First-principles data

Formula & Space group & Case & experiment & Theory & Remark & E$_{vac}$ − E$_{VBM}$ [eV] \\
\hline
spinel zinc indate (1 1 1) surface & - & terminated by a half-occupied layer of In over Zn, from the bulk band edges & - & HSE06 hybrid DFT & - & 5.92 \\
Ba2BiInSe5 & Cmc21 & (100) surface, ending in half a plane of Ba2BiInSe5 over Ba2BiInSe5, from the bulk band edges & - & r2SCAN+rVV10 & - & 4.88 \\
AgAlSeS & Cc & (11-1) surface, ending in Ag over S, from the bulk band edges & - & r2SCAN meta-GGA & - & 5.95 \\
V2O5 & Pnma & (100) surface, ending in O over VO2, from the bulk band edges & - & HSE06 hybrid DFT & - & 9.63 \\
SrMn(SO$_4$)$_2$ (10$\bar{1}$4) surface & R$\bar{3}$, No. 148 & terminated by O over O and O, from the bulk band edges & - & r2SCAN+U & - & 6.92 \\
Ce$_4$NS$_3$Cl$_3$ (0 1 0) surface & Cmc2$_1$, No. 36 & terminated by S over 2 Cl, from the bulk band edges & - & r2SCAN meta-GGA & - & 4.47 \\
CuPN2 & I-42d & (101) surface, ending in half a plane of Cu over N, from the bulk band edges & - & r2SCAN meta-GGA & - & 5.71 \\
Ba$_2$MnS$_3$ (1 0 1) surface & Pnma, No. 62 & terminated by Ba over 2 S and BaS, from the bulk band edges & - & HSE06 hybrid DFT & - & 3.66 \\
YBO$_2$Te (1 0 0) surface & Cmc2$_1$, No. 36 & terminated by YBO$_2$Te over YBO$_2$Te, from the bulk band edges & - & HSE06 hybrid DFT & - & 4.51 \\
calcite-type vanadium(III) borate (01$\bar{1}$8) surface & - & terminated by O over VBO, from the bulk band edges & - & r2SCAN+U & - & 5.63 \\
dibismuth tricarbonate (1 1 0) surface & I2$_1$3, No. 199 & terminated by a half-occupied layer of CO over O, from the bulk band edges & - & r2SCAN meta-GGA & - & 7.11 \\
C$_5$H$_4$N$_2$O$_5$Pb (0 0 1) surface & P2$_1$/c, No. 14 & terminated by H (out of CHON) over CON (out of CHON), C$_3$O, CO$_2$N, H, PbH$_2$O, PbH$_2$O, H, CO$_2$N, C$_3$O, CHON, CHON and C$_3$O, from the bulk band edges & - & r2SCAN+rVV10 & - & 6.42 \\
SrCuSeF & P4/nmm & (101) surface, ending in Se over CuF, from the bulk band edges & - & r2SCAN meta-GGA & - & 4.29 \\
In4AsP3 & Amm2 & (010) surface, ending in In2P2 over In2AsP, from the bulk band edges & - & r2SCAN+rVV10 & - & 5.28 \\
LaInPO (01$\bar{1}$5) surface & R$\bar{3}$m, No. 166 & terminated by O over In, from the bulk band edges & - & HSE06 hybrid DFT & - & 4.31 \\
La$_4$PdO$_7$ (0 1 0) surface & C2/m, No. 12 & terminated by La$_4$PdO$_7$ over La$_4$PdO$_7$, from the bulk band edges & - & r2SCAN meta-GGA & - & 3.99 \\
BaMgSi (0 0 1) surface & Pnma, No. 62 & terminated by Ba over Si, from the bulk band edges & - & HSE06 hybrid DFT & The ionisation energy lies outside the usual range, so it may be wrong & 1.28 \\
In4As3P & Pmm2 & (001) surface, ending in In over AsP, from the bulk band edges & - & HSE06 hybrid DFT & - & 4.62 \\
C$_3$H$_6$N$_7$NaO$_2$ (1 1 $\bar{2}$) surface & C2/c, No. 15 & terminated by H (out of CH$_2$NO$_2$) over N (out of HN$_2$), N, C (out of CN$_2$), CN, 2 N (out of CN$_2$), HN (out of HN$_2$), CNO (out of CH$_2$NO$_2$), Na$_2$H$_5$ (out of Na$_2$H$_6$), CH$_2$NO$_2$, HN$_2$, N, CN$_2$, CN, CN, CN$_2$, N, HN$_2$, CH$_2$NO$_2$ and Na$_2$H$_6$, from the bulk band edges & - & HSE06 hybrid DFT & - & 7.63 \\
CsNa$_2$BO$_3$ (0 1 0) surface & Pmmn, No. 59 & terminated by Na over CsBO$_3$, from the bulk band edges & - & HSE06 hybrid DFT & - & 3.08 \\
NaPr$_2$OsO$_6$ (0 1 0) surface & P2$_1$/c, No. 14 & terminated by O over O and Pr, from the bulk band edges & - & HSE06 hybrid DFT & 4f levels left out & 5.86 \\
La$_6$ZnGe$_2$S$_{14}$ (11$\bar{2}$0) surface & P3, No. 143 & terminated by La over La and S, from the bulk band edges & - & HSE06 hybrid DFT & - & 4.77 \\
Y$_3$IrO$_6$ (10$\bar{1}$1) surface & R$\bar{3}$, No. 148 & terminated by a half-occupied layer of Ir over O and O, from the bulk band edges & - & r2SCAN meta-GGA & - & 5.01 \\
YWN$_3$ (1 1 $\bar{1}$) surface & C2/c, No. 15 & terminated by W over YN, from the bulk band edges & - & r2SCAN meta-GGA & - & 3.65 \\
Ba$_2$(NO$_3$)(OH)$_3$ (20$\bar{2}$1) surface & P$\bar{6}$2m, No. 189 & terminated by a half-occupied layer of OH over O, from the bulk band edges & - & r2SCAN meta-GGA & - & 5.74 \\
Sr2CaSnTe4 & P2/m & (111) surface, ending in Sr2CaSnTe4 over Sr2CaSnTe4, from the bulk band edges & - & HSE06 hybrid DFT & - & 4.61 \\
Sc$_2$V$_2$O$_7$ (0 0 1) surface & P$\bar{1}$, No. 2 & terminated by O over ScO, from the bulk band edges & - & HSE06 hybrid DFT & - & 5.64 \\
Sr$_2$Cu(AsO$_4$)$_2$ (0 0 1) surface & C2/m, No. 12 & terminated by O over O and Sr, from the bulk band edges & - & HSE06 hybrid DFT & - & 7.58 \\
Ag2HgSiTe2Se2 & C2 & (100) surface, ending in Ag over Te, from the bulk band edges & - & r2SCAN+rVV10 & - & 4.95 \\
RbTmS$_2$ (10$\bar{1}$1) surface & R$\bar{3}$m, No. 166 & terminated by a half-occupied layer of Rb over S, from the bulk band edges & - & HSE06 hybrid DFT & 4f levels left out & 4.77 \\
BaMn$_3$(PO$_4$)$_3$ (1 1 0) surface & Imma, No. 74 & terminated by a half-occupied layer of Mn over O, from the bulk band edges & - & r2SCAN meta-GGA & - & 5.11 \\
tin(II) oxide (1 1 1) surface & Cmce, No. 64 & terminated by SnO over O, from the bulk band edges & SnO (P4/nmm): ionisation energy = 4.65 eV (film, p-type, measured in air, photoelectron spectroscopy in air) & HSE06 hybrid DFT & - & 5.33 \\